Simulation summary

We ran r2SCAN on an O atom (bonded to 2 In and 1 Zn; to 3 In and 1 Zn without the defect; 2.58 Å from the defect) at an O vacancy (charge +2; the missing O was bonded to 2 In and 2 Zn; nearest metals Zn at 2.3 Å, In at 2.5 Å, Zn at 3.1 Å, Ga at 3.3 Å and In at 3.3 Å) in amorphous InGaZnO4 of low density (5.24 g/cm³) (remark: not checked against measurements; a learned potential made the glass; without the cell's charged background, about 0.2 eV higher per unit of positive charge; with the core hole its sign may differ) and found that its O 1s binding energy shift without final-state effects, relative to the O average in the defect-free film is 0.24 eV and its ΔE_B(O 1s, initial state) with respect to the same site in the defect-free cell is 0.24 eV.